Computed values

We ran r2SCAN on MgZnPbSnS4 (P2/m) (+1.2% uniaxial strain along [010]) and found that its ΔE vs. the undeformed cell is 0.612 meV per atom and its axial stress under uniaxial loading (tensile positive) is 0.764 GPa.
We ran r2SCAN on In2AlSb3 (P3m1) and found that its ρ<sub>calc</sub> is 5.179 g/cm^3, its mean nearest-neighbour (NN) spacing is 2.752 Å, its cell parameter a is 4.547 Å, its unit-cell parameter c is 11.14 Å and its ⟨d⟩ from the Sb site to its 4 NNs is 2.785 Å.
We ran mBEEF on CsInCl2 (R-3m) and found that its effective mass of electrons is 0.58 m₀.
When NaF<sub>3</sub> (R-3m, No. 166) is calculated with PBEsol, the cell volume per atom is 11.7 Å^3/atom.
We ran r²SCAN+SOC on monoclinic ScInF₄ (C2/c) and found that its calculated E<sub>g</sub> is 2.97 eV.
We ran SOGGA on Ga<sub>5</sub>N<sub>2</sub>P<sub>3</sub> (Imm2, No. 44) and found that its cell volume per atom is 16.0 Å^3/atom.
When Mg<sub>3</sub>Hf<sub>2</sub>TiIr<sub>3</sub>Al<sub>3</sub> (Imm2, No. 44) (ε<sub>biax</sub> = -0.75% in the (001) plane) is calculated with PBEsol, the frequency of the lowest Γ-point optical mode (negative values denote imaginary frequencies) is 84.30 1/cm.
When ScTiCu<sub>4</sub>In<sub>2</sub> (P4/mmm, No. 123) is calculated with HSEsol, the cell volume per atom is 15.2 Å^3/atom.
When K2ThCu2S4 (C2/m) (at 3 GPa) is calculated with PET-OMat-S+D3(BJ) (machine-learned potential), the cell volume per atom is 20.9 Å^3/atom.
We ran r²SCANh on ordered Sc<sub>0.75</sub>Ga<sub>0.25</sub>N (I4/mmm, No. 139) (at the lattice parameters of Sc<sub>3</sub>InN<sub>4</sub>) and found that its calculated E<sub>g</sub> is 1.67 eV.
When YNi<sub>6</sub>P<sub>4</sub> (P-6m2, No. 187) is calculated with PBEsol, the density of states within about 0.4 eV of the Fermi energy is 0.513 states/eV per atom, the G<sub>VRH</sub> is 76.05 GPa, the Young's modulus E in the Hill approximation is 201.7 GPa, the elastic constant C<sub>11</sub> is 291.6 GPa, the elastic constant C<sub>12</sub> is 147.3 GPa and the elastic constant C<sub>13</sub> is 137.8 GPa.
We ran r2SCAN on Na2La4Ta2S11O (P1) (at 3 GPa) and found that its distance from lanthanum to the furthest atom in its first coordination sphere is 3.236 Å and its ΔV/V<sub>0</sub> is -5.130 %.